- an O vacancy near the interface of amorphous SiO2 on monolayer MoS2, 3.2 Å into the amorphous SiO2 from interface 1, total charge +1, reaction: Si-H-Si → Si-Si + H on a nearby anion: HSE06+D3(BJ) + transition-state theory with a kT/h prefactor (remark: one path at one site in one model; not checked against measurements) order of magnitude, log10(k/s⁻¹), of the forward rate with zero-point vibrational energy correction at 125 °C -14.4, order of magnitude, log10(k/s⁻¹), of the forward rate with zero-point vibrational energy correction at 400 °C -3.0
- AuAl$_2$ (space group Fm$\bar{3}$m, cubic), dissolved Os, chemical potentials bounded by the elemental phases or spontaneous vacancy formation, competing compounds not considered: DFT-r2SCAN (remark: this method missed its lab check) activation energy for Al-vacancy-mediated diffusion at equilibrium under Au-rich conditions, referenced to the most stable site 3.89 eV, Al-rich equilibrium activation enthalpy of diffusion via V_Al, with its most stable site as the zero of energy 6.79 eV
- α-cristobalite SiO2(101) with 4.9 single silanols per nm², band of the O-H stretch of hydrogen-bonded OH bonded to Si (the higher in wavenumber of 2 such; one mode per cell) at the reacting site before the step Zr-O-H* + HfCl4 → Zr-O-HfCl3* + HCl (earlier: ZrCl4 binds at O-H and loses Cl as HCl, then H2O replaces the grafted group's Cl with OH, releasing HCl (three times)), 1.6 nm² cell: r2SCAN+rVV10 (remark: such values missed their lab check in r2SCAN+rVV10) harmonic vibrational frequency 3370 cm⁻¹, ω$_{harm}$ (D in place of H) 2462 cm⁻¹
- NiSi$_2$ (space group Fm$\bar{3}$m, cubic), vacancy-mediated migration of Os, on the Ni sublattice, in a pair with one Ni vacancy: RPBE on r2SCAN geometries (remark: the same calculation in r2SCAN missed its lab check) activation energy for diffusion with a frozen-in vacancy concentration 3.93 eV
- amorphous phase of In-Ga-Zn-O with 2:3:1 cation stoichiometry, Ga atom (bonded to 4 O; 3.10 Å from the defect) at interstitial H (charge +1; as a hydroxyl; nearest metals In at 2.5 Å, In at 2.6 Å, In at 2.8 Å, In at 2.9 Å and Ga at 3.1 Å): LAK on r2SCAN geometries (remark: such values missed their lab check; a learned potential made the glass) NQCC C_Q for Ga-71 15.7 MHz
- Nb (space group Im$\bar{3}$m, cubic), cleavage on the (211) plane, stepped cleavage surface, 2.86 Å × 9.34 Å surface cell: r2SCAN+rVV10 on r2SCAN geometries (remark: not checked against measurements; r2SCAN probably overstates the clean faces' magnetism) relaxed cleavage energy (sum over both faces, most stable structure found in r2SCAN) 5.44 J/m²
- the reaction CH2C(O)CHC(CH2)O* → CH2C(O)CHC(CH)O* + H* on Rh(100): harmonic transition-state theory on RPBE//rev-vdW-DF2 log10 of the rate constant of the forward reaction in s⁻¹ at 200 °C 6.3, log10 of the rate constant of the forward reaction in s⁻¹ at 300 °C 7.5, log10 of the rate constant of the forward reaction in s⁻¹ at 400 °C 8.4, log10 of the backward rate constant in site⁻¹ s⁻¹ at 300 °C and unit coverages 8.1
- 2H-MoS$_2$ (space group P6$_3$/mmc, hexagonal), point defect Ir$_\text{Mo}$: DD-RSH-CAM (remark: spin-orbit coupling matters here, and is left out; less sure for a partly filled d or f shell) (0/-) thermodynamic transition level below the conduction band edge 0.59 eV